Simulation summary

O6 Pb1 Sr1 Ti2 in #44 (uniaxially strained by -1.5% along [001]) was studied in HSE06 hybrid DFT (remark: doubtful: the step to a band edge, which was taken from another method's bands, may not hold here), where its theoretical band gap equals 3.6 eV. As measured, Pb0.5Sr0.5TiO3 (alloy) has an optical gap of 3.55 eV (film).
Within HSE06@PBE, MgZnO2 in P4/mmm is found to have a theoretical band gap of 3.3 eV. In the lab, Mg0.5Zn0.5O (alloy) shows a band gap of 4.5 eV (film, metastable solid solution).